| Crystal | System | Theory | Result |
|---|---|---|---|
| Si$_{3}$N$_{4}$ | Si primary knock-on atom (PKA), β-Si3N4 structure, bonded to 4 N, 182-atom cell at 0 K, kicked along [-0.54 0.06 0.49 -1], 34° from pointing at a bonded neighbour, on a line that passes 0.3 Å from the Si atom 3.0 Å ahead | r2SCAN molecular dynamics | greatest kinetic energy of any other atom (after a recoil of 88.7 eV) 19.4 eV; greatest kinetic energy of any other atom (after a recoil of 97.2 eV) 22.3 eV; greatest kinetic energy of any other atom (after a recoil of 106 eV) 25.2 eV |
| AlF$_{3}$ | F primary knock-on atom (PKA), α-AlF3 structure, bonded to 2 Al, 176-atom cell at 0 K, kicked along [-0.81 -0.19 1 0.1], 79° from pointing at a bonded neighbour, on a line that passes 0.8 Å from the F atom 3.3 Å ahead | r2SCAN molecular dynamics | greatest kinetic energy of any other atom (after a recoil of 32.6 eV) 11.6 eV; greatest kinetic energy of any other atom (after a recoil of 35.7 eV) 12.8 eV |